Computed values

When Si_Zr in TiN(111)/o-Hf0.5Zr0.5O2/TiN(111) (O excess of 5.6 nm⁻²) (6-fold O-coordinated site in o-Hf0.5Zr0.5O2, 3.2 Å from the outer electrode plane at interface 2, 6.3×10¹³ cm⁻²) is calculated with HSE06 (remark: one site in one model; run without spin; only its sign was checked against measurements), the electron injection barrier shift (positive = EWF increase) is -0.01 eV.

We ran PBEsol on F interstitial in a TiN(001)/amorphous HfO2/TiN(001) stack (at interface 1, 1.7 Å away from the last atomic plane of the electrode, 8.6×10¹³ cm⁻²) (remark: one site in one model; includes a wider rearrangement of the stack; only its sign was checked against measurements) and found that its electron injection barrier shift (positive = EWF increase) is 0.21 eV.